Formula & Space group & Case & Functional & Remark & Result \\
\hline
Al$_{4}$As$_{3}$In$_{2}$Sb$_{3}$ & P1, triclinic & phosphorus substitutional on arsenic (next to 3 Al and 1 In), 1 of 6 replaced & DFT (LDA) & doubtful: it includes the strain energy of another functional's geometry & substitution energy -0.03 eV \\
Bi$_{3}$Sr$_{5}$ & P6$_{3}$/mcm, hexagonal & germanium substitutional on bismuth, 1 of 12 replaced & r2SCAN+SOC & - & density of states within about 0.4 eV of the Fermi level 0.272 states/eV per atom \\
Zn3S2Se & P31m & Sb substituting for Zn (next to 4 S), 5.56% Sb & MVS & - & net spin moment of the cell 0.997 μB; largest spin moment on one atom 0.317 μB \\
L12 Fe$_{3}$Ni & - & - & EAM (force field) & - & volume 10.6 Å³/atom \\
Mn$_{6}$MoSi$_{3}$W$_{2}$ & C2/m, monoclinic & - & DFT-r2SCAN & - & density 10.19 g/cm³; mean distance to the nearest neighbour 2.491 Å; lattice constant a 8.187 Å; lattice constant b 5.691 Å; lattice constant c 6.406 Å; β of the conventional cell 106.7 ° \\
BiSbSc$_{2}$Ti$_{2}$ & I4mm, tetragonal & neutral antimony antisite on the titanium site, 30-atom simulation cell & WC & - & density of states within about 0.4 eV of the Fermi level 1.015 states/eV per atom \\
(010)-oriented Ge$_{3}$Se$_{3}$SnTe surface & Cm, monoclinic & film thickness 10.1 Å & DFT-PBEsol & - & ionization potential 4.70 eV \\
InNTi$_{2}$ & P6$_{3}$/mmc, hexagonal & palladium substitutional on indium, 1 of 8 replaced & DFT-r2SCAN & - & lattice constant a 3.067 Å; lattice constant c 13.91 Å; mean distance from the doped site to its 12 nearest neighbours 3.000 Å; change in volume per atom -0.971 % \\
(101)-oriented Au$_{4}$Nb surface & I4/m, tetragonal & film thickness 10.5 Å & WC & - & work function 5.10 eV \\
Mn2HfWO8 & Cmmm & (010) surface, 10.5 Å film & HSEsol & not the ground state; doubtful: it includes the strain energy of another functional's geometry & surface energy 0.30 J/m2 \\
(010)-oriented C$_{2}$Ca$_{2}$Ni surface & P$\bar{3}$m1, trigonal & film thickness 4.4 Å & vdW-DF-C09 & - & work function 1.44 eV \\
(100)-oriented MgO$_{2}$Zn surface & P$\bar{4}$m2, tetragonal & film thickness 8.1 Å & HISS & - & ionization potential 7.13 eV \\
ScTi15Ni8 & R-3m & - & HISS & - & density of states within about 0.4 eV of the Fermi level 0.482 states/eV per atom \\
Au$_{3}$InSc$_{2}$ & P$\bar{3}$m1, trigonal & neutral scandium monovacancy (next to 8 Au and 6 In), 36-atom simulation cell & DFT-HSE06 & - & density of states within about 0.4 eV of the Fermi level 0.409 states/eV per atom \\
(100)-oriented Au$_{5}$MgSr surface & I$\bar{4}$m2, tetragonal & film thickness 3.6 Å & rev-vdW-DF2 & - & work function 5.06 eV \\
(11$\bar{2}$0)-oriented BaCu$_{2}$Ni surface & R$\bar{3}$m, rhombohedral & film thickness 6.2 Å & vdW-DF3-opt1 & doubtful: it includes the strain energy of another functional's geometry & surface energy 1.10 J/m2 \\